Crystal  System  Functional  Remark  Result
reaction Al(C2H5)2(Cp)* → Al(C2H5)(Cp)* + C2H5* on Al/Ir-terminated IrAl(110)  -  optB88-vdW//rev-vdW-DF2  this method puts whole depositions too far uphill  reaction energy with each species adsorbed separately -0.32 eV
the reaction Al(CH3CH(CH2)CH3)F* → Al(CH3CH(CH2)CH3)* + F* on Al/Rh-terminated RhAl(110)  -  optB88-vdW//rev-vdW-DF2  this method puts whole depositions too far uphill  reaction energy with each species adsorbed separately 0.70 eV
elementary step Al(CH3O)I2* + * → Al(CH3O)I* + I* on Al3Ta(110) with Al termination  -  optB88-vdW//rev-vdW-DF2  this method puts whole depositions too far uphill  reaction energy with each species adsorbed separately 0.47 eV
reaction hfac* + O* → CF3C(O)CC(CF3)O* + OH* on Rh(111)  hfac: hexafluoroacetylacetonate  r²SCAN+rVV10//rev-vdW-DF2  not checked against measurements; the slab's lower magnetic state isn't used  reaction energy with each species adsorbed separately 0.55 eV
otherwise clean AlN(11-20)  reaction H* + H* → H2(g) (recombinative desorption) at two bonded surface atoms (Al-H and N-H), 1.07 nm² cell  ωB97M-V//r²SCAN+rVV10  not checked against measurements  reaction energy ΔEr to the isolated products 0.93 eV; reaction energy to the adsorbed products, before desorption 0.69 eV; E_des of the gaseous product 0.24 eV
hydrogenated amorphous SiCN with 39 atomic percent hydrogen (simulated as Si36N22C28H54)  reaction Si-C + H2O → Si-OH + H-C of one molecule with one Si-C bond, single site selected for a low product, r(Si–C) = 1.89 Å, 1 H + 1 N + 2 C on the attacked Si, 1 H + 3 Si on the leaving C, angles to the bond 90°/110°/146°  r²SCAN+rVV10  this method missed its lab check on reaction energies; the glass is a bond-switching model  overall reaction energy from the free gas molecule and guest-free glass to the product (negative if downhill) -2.16 eV
the reaction SiF2N(CH3)2* → SiFN(CH3)2* + F* on Si-terminated tetragonal MoSi2(112)  -  RPBE//rev-vdW-DF2  not checked against measurements; the surface itself rearranges  reaction energy with each species adsorbed separately 0.13 eV
reaction AlCpI* → AlI* + (Cp)* on Al/Sc-terminated Al3Sc(111)  -  r²SCAN+rVV10//rev-vdW-DF2  this method puts whole depositions too far uphill  reaction energy with each species adsorbed separately -0.60 eV
the reaction Co(PF3)2* → Co(PF3)* + PF3* on Co(0001)  -  optB88-vdW//rev-vdW-DF2  this method puts whole depositions too far uphill; a bond is so stretched that an adsorbate may be little more than its pieces; a ligand is bound by another atom than usual  reaction energy with each species adsorbed separately -0.10 eV
loss of one H atom from adsorbed CH3C(CH2)NC to the Ni/Si-terminated NiSi(111) surface, leaving CH2C(CH2)NC* and H*  -  r²SCAN+rVV10//rev-vdW-DF2  not checked against measurements; the surface itself rearranges  reaction energy with each species adsorbed separately 0.11 eV
reaction between adsorbed cyclo[C(C(C)(CH3))CHCC(C)CHCH] and adsorbed O that yields adsorbed cyclo[C(C(C)(CH2))CHCC(C)CHCH] and OH on Ru(10-11)  -  r²SCAN+rVV10//rev-vdW-DF2  not checked against measurements  reaction energy with each species adsorbed separately 0.55 eV
CNH2(ads) → NH2(ads) + C(ads) on mixed-terminated (Co/Si) CoSi(100)  -  r²SCAN+rVV10//rev-vdW-DF2  not checked against measurements; the surface itself rearranges; the energy of spin polarization is rev-vdW-DF2's; the slab's lower magnetic state isn't used  reaction energy with each species adsorbed separately -0.05 eV
H-transfer step from adsorbed CH2C(O)CHC(CH)O to the Mo(111) surface, CH2C(O)CHC(CH)O* → CH2C(O)CHC(C)O* + H*  -  r²SCAN+rVV10//rev-vdW-DF2  not checked against measurements  reaction energy with each species adsorbed separately -0.91 eV
the reaction Si3H8* + Cl* → SiH3SiH2SiH2* + HCl* on Si-terminated C54-TiSi2(111)  -  optB88-vdW//rev-vdW-DF2  not checked against measurements  reaction energy with each species adsorbed separately 0.70 eV
bare Si(100) slab with buckled Si–Si dimers in p(2×2) periodicity  reaction SiH4 → SiH3* + H*, 1.18 nm² of surface per supercell  rev-vdW-DF2//r²SCAN+rVV10  not checked against measurements  reaction energy with the products still adsorbed, referenced to the separated reactants -1.99 eV
SiI2OH* → SiI2* + OH* on Si-terminated tetragonal WSi2(112)  -  RPBE//rev-vdW-DF2  not checked against measurements; a pose with a barely broken bond is lower  reaction energy with each species adsorbed separately -0.36 eV
a-Al2O3 (7.2 OH/nm²)  reaction Mo(CO)6 → Mo(CO)5* + CO at a full inhibitor layer of methanesulfonic acid (bound by MeSO3H + OH* → CH3SO3* + H2O; 3.6 per nm²), less one molecule per cell,, 1.11 nm² of surface per supercell  r²SCAN+rVV10  not checked against measurements; one patch of a glass that a learned potential made; the slab has a lower form  reaction energy with the products still adsorbed, referenced to the separated reactants 1.11 eV; E(separated products) − E(separated reactants) 1.24 eV
the reaction Ru(acac)3* → Ru(CH3C(O)CC(CH3)O)(acac)2* + H* on Ru/Si-terminated CsCl-type RuSi(110)  acac: acetylacetonate  rev-vdW-DF2  this method puts whole depositions too far uphill  reaction energy with each species adsorbed separately -1.22 eV
surface reaction Ta(NH2)F5(a) → Ta(NH2)F4(a) + F(a) on the N termination of ε-TaN(10-11)  -  optB88-vdW//rev-vdW-DF2  this method puts whole depositions too far uphill; a bond is so stretched that an adsorbate may be little more than its pieces  reaction energy with each species adsorbed separately -1.56 eV
the reaction cyclo[CH2CH2CH2CHCH2CH2CHCH]* → cod* + H* on Al-terminated θ-CuAl2(001)  cod: 1,5-cyclooctadiene  r²SCAN+rVV10//rev-vdW-DF2  not checked against measurements  reaction energy with each species adsorbed separately 0.51 eV
elementary step SiHCl2* + * → SiHCl* + Cl* on Mo5Si3(110) with Si termination  -  optB88-vdW//rev-vdW-DF2  not checked against measurements  reaction energy with each species adsorbed separately -0.24 eV
a-SiO2 (4.1 OH/nm²)  reaction [C2H5O]* + MoO2Cl2 → Cl* + [C2H5O]MoO2Cl at a full inhibitor layer of ethanol (bound by EtOH + OH* → C2H5O* + H2O; 3.4 per nm²), 1.45 nm² of surface per supercell  ωB97M-V//r²SCAN+rVV10  not checked against measurements; one patch of a glass that a learned potential made; the slab has a lower form  reaction energy with the products still adsorbed, referenced to the separated reactants 0.14 eV; E(separated products) − E(separated reactants) 0.51 eV
4H-SiC(0001):H  reaction H* + H* → H2(g) (recombinative desorption) at two neighbouring top atoms (Si-H and Si-H), slab model with a 0.98 nm² lateral cell  ωB97M-V//r²SCAN+rVV10  not checked against measurements; a structure isn't fully relaxed; its electronic state is in doubt  reaction energy to the adsorbed products, before desorption 3.61 eV; E_des of the gaseous product 0.04 eV
H-transfer step from adsorbed CNH to the Cu(111) surface, CNH* → CN* + H*  -  rev-vdW-DF2  not checked against measurements  reaction energy with each species adsorbed separately -0.15 eV
reaction Co(iPr-dad)2* → Co(iPr-dad)* + iPr-dad* on Al/Co-terminated CoAl(110)  iPr-dad: 1,4-diisopropyl-1,4-diazabutadiene  r²SCAN+rVV10//rev-vdW-DF2  this method puts whole depositions too far uphill; the energy of spin polarization is rev-vdW-DF2's; may be off by tenths of an eV, from the treatment of spin; the slab's lower magnetic state isn't used  reaction energy with each species adsorbed separately -2.52 eV
InF3(01-12) slab  ligand transfer F* + Sn(acac)2 → acac* + SnF(acac), which hands acac to a top In atom (originally bonded to 6 F), periodic surface cell, 1.17 nm² in area  ωB97M-V//r²SCAN+rVV10  not checked against measurements  energy of reaction between the separated reactants and the separated products -0.63 eV
a-HfO2 (6.7 OH/nm²)  reaction SiMe3(NHSiMe3) → SiMe3* + NHSiMe3* (SiMe3(NHSiMe3) = hexamethyldisilazane), 1.19 nm² of surface per supercell  ωB97M-V//r²SCAN+rVV10  not checked against measurements; a product has no bond to the surface, and might desorb; one patch of a glass that a learned potential made  reaction energy with the products still adsorbed, referenced to the separated reactants -0.88 eV
amorphous WO3, OH coverage 4.1 nm⁻² (native WOx model)  reaction O-H* + HfCl4 → O-HfCl3* + HCl at a full inhibitor layer of acetic acid (bound by AcOH + OH* → C2H3O2* + H2O; 3.4 per nm²), 1.46 nm² of surface per supercell  ωB97M-V//r²SCAN+rVV10  not checked against measurements; one patch of a glass that a learned potential made  reaction energy with the products still adsorbed, referenced to the separated reactants -0.94 eV; E(separated products) − E(separated reactants) -0.63 eV
surface reaction CH2OH_ads → CH2_ads + OH_ads at the N/Ti-terminated (100) surface of TiN  -  RPBE//rev-vdW-DF2  not checked against measurements  reaction energy with each species adsorbed separately -0.18 eV
amorphous Si2N2O with 1.7 NH2, 3.4 OH and 3.4 NH per nm²  reaction O-H* + Hf(NMe2)4 → O-Hf(NMe2)3* + HNMe2 (with further changes of bonds; Hf(NMe2)4 = tetrakis(dimethylamido)hafnium), 1.18 nm² cell  HSE06-D3(BJ)//r²SCAN+rVV10  not checked against measurements; its edge-sharing tetrahedra may be unusually reactive; one patch of a glass that a learned potential made; other bonds change too; the slab has a lower form  reaction energy with the products still adsorbed, referenced to the separated reactants -2.24 eV; E(separated products) − E(separated reactants) -1.81 eV; product desorption energy 0.43 eV
elementary step CH2CH(CH)O* + * → CH2CHO* + CH* on Ir(111)  -  r²SCAN+rVV10//rev-vdW-DF2  not checked against measurements  reaction energy with each species adsorbed separately -1.27 eV
elementary step CHC(C)C* + * → CCC* + CH* on Ni(111)  -  optB88-vdW//rev-vdW-DF2  not checked against measurements  reaction energy with each species adsorbed separately -0.49 eV